Q: What does r²SCAN give for CdHg5S4Te2 (P3m1) (+1% strain applied along the [11-20] axis)?
A: The volume per atom is 29.0 Å³ per atom.

Q: What does r2SCAN+D3(BJ) give for ZrVI6 (P-31m) (remark: not the ground state)?
A: The volume per atom is 38.0 Å³ per atom.